First-principles data

r2SCAN meta-GGA predicts that vacancy-mediated migration of vanadium in hexagonal TaN (space group P-62m) (substitutional on the Ta site, paired with V_Ta) has a Bader charge of V (in the lowest state) of 1.24 e, a magnetic moment of V (in the lowest state) of 0 μB, a relaxation volume (in the lowest state) of -6.8 Å³ and a shortest V-N distance (in the lowest state) of 1.96 Å.

r2SCAN meta-GGA gives a vanadium substitutional on Ta in tetragonal Ta4N3 (space group I4/mmm) (NaCl-type lattice with ordered vacancies, most favourable of the nonequivalent sites) a Bader charge of V of 1.28 e, a magnetic moment of V of 1.56 μB, a relaxation volume of -2.4 Å³ and a shortest V-N distance of 2.16 Å.

r2SCAN meta-GGA gives V on Si's site in ZrSi2 (space group Cmcm) (the lowest of the inequivalent sites) a Bader charge of V of 0.51 e, a magnetic moment of V of 0.66 μB, a relaxation volume of 2.6 Å³, a shortest V-Si distance of 2.62 Å and a shortest V-Zr distance of 2.73 Å.

r2SCAN meta-GGA predicts that vanadium interstitial in amorphous Ta50N32O18 (inserted into the largest voids, then relaxed, average over sites) (remark: a learned potential made the glass) has a Bader charge of V (at the easiest hop's saddle) of 1.37 e, a Bader volume of V (at the easiest hop's saddle) of 10.4 Å³, a magnetic moment of V (at the easiest hop's saddle) of 1.70 μB and a distance from V to its nearest atom (at the easiest hop's saddle) of 1.95 Å.